Calculated properties

With r2SCAN, we obtain for ordered Sc₀.₅In₀.₅N (Cm, No. 8) (remark: doubtful) a hole effective mass mh* harmonically averaged over directions of 0.520 m0.